Computed values

formula	space group	case	theory	remark	result
NaTl3Cu4Te2O12	#12	at a temperature of 300 K	DFT-r2SCAN	-	a-axis lattice thermal conductivity of a single 100 nm grain 0.37 W/m-K; intragranular κ_lat along the b axis (grain size 100 nm) 0.89 W/m-K; phonon thermal conductivity in the c direction inside one 100 nm grain 1.2 W/m-K
SiP	#166	n-type conduction	r²SCAN with spin–orbit coupling	The undoped crystal's own electrons and holes change the coefficient by 10 μV/K or more up to 10¹⁸ per cm³ at 600 K and up to 10¹⁹ at 900 K, and the second set's often at heavier doping and lower temperature too. Those values hang on the gap, and on giving electrons and holes the same relaxation time. r2SCAN usually makes a gap too narrow. HSE06 gives these bands a gap of 1.09 eV	S at carrier concentration 1e+18 cm⁻³ and T = 600 K -657 μV/K; S at carrier concentration 1e+19 cm⁻³ and T = 600 K -470 μV/K; S at carrier concentration 1e+20 cm⁻³ and T = 600 K -279 μV/K; S at carrier concentration 1e+21 cm⁻³ and T = 600 K -119 μV/K
IrSbSe4	#12	at a temperature of 600 K	r²SCAN+rVV10	-	wavenumber below which vibrational modes carry 50% of the heat current 59 cm⁻¹; wavenumber below which vibrational modes carry 90% of the heat current 115 cm⁻¹
chalcopyrite LiAlTe2	-	-	r²SCAN and r²SCAN+rVV10	-	optical permittivity ε_opt 5.60; ionic dielectric constant 2.01; real part of the refractive index 2.37; birefringence δ 0.054; optical reflectivity at photon energies below E_g 0.165; optical polarizability 17.1 Å³ per formula unit